Calculations on ThNF (space group Pnma) with optB86b-vdW yield a net magnetic moment of 0.0 μB/atom.
With r²SCAN+rVV10, we obtain for AlSi2P (space group R3m) a net magnetic moment of 0.0 μB/atom.
Calculations on Nb4PS4 (space group I4/mcm) with r²SCAN yield a net magnetic moment of 0.0 μB/atom.
Calculations on chalcopyrite ZnSnP2 with r²SCAN yield a net magnetic moment of 0.0 μB/atom.